Computed values

r2SCAN+rVV10 with HSE06 band edges predicts that F_Se in Ga2Se2Te (I4_1md) (in the growth environment that most promotes this defect) has a formation energy at the VBM for charge state +1 of 0.30 eV, a formation energy at the VBM for charge state 0 of 1.84 eV and a formation energy at the VBM for charge state -1 of 2.75 eV.

DFT (r2SCAN) predicts that the (10-12) C3Hf2Nb surface (P-3m1) (C3Hf2Nb termination above C3Hf2Nb) has a surface energy of 1.69 J/m^2.